DFT results

formula & symmetry & theory & result \\
\hline
PdSeS & P3m1, #156 & r2SCAN+rVV10 & total magnetic moment per atom 0.00 μB per atom \\
ZrCuSiP & P4/nmm, #129 & DFT-PBEsol & mean linear thermal expansion coefficient at 300 K (full QHA, PBEsol) 10.0 ×10⁻⁶ K⁻¹; degree of compensation of positive thermal expansion by NTE modes at T = 300 K, calculated with PBEsol 0.0 % \\
Rb$_2$ZrTe$_2$Se & Cmc2$_1$, #36 & r2SCAN+rVV10 & calculated smallest direct gap 1.41 eV \\
Mg$_2$PdIn & F$\bar{4}$3m, #216 & DFT (LDA) & formation energy per atom -0.40 eV atom⁻¹ \\
TaMoS4 & P-6m2 & DFT (r2SCAN) & largest atom-resolved magnetic moment 0.26 Bohr magnetons; μ$_{0M}$ 0.06 T; modulus of the electron spin polarization P(E$_F$) 46 %; energy gain of the FM state over the most stable alternative spin configuration 11 meV per magnetic atom \\
CsInSe2 & I4/mcm & r2SCAN+rVV10 & mass density 5.15 g cm⁻³; formation energy with respect to competing phases 31 meV atom⁻¹; E$_{coh}$ per atom 3.33 eV atom⁻¹ \\
Cu$_2$CdSiS$_4$ & Pmn2$_1$, #31 & DFT (r2SCAN) & total magnetic moment per atom 0.00 μB per atom \\
inverse Heusler Fe$_2$RuSi & - & phonons alone in PBEsol, with the spins held in order, at 300 K & phonon contribution to the electrical resistivity at 300 K 34.43 μΩ-cm; electron MFP for e-ph scattering ℓ$_e$-ph(300 K) 3.8 nm \\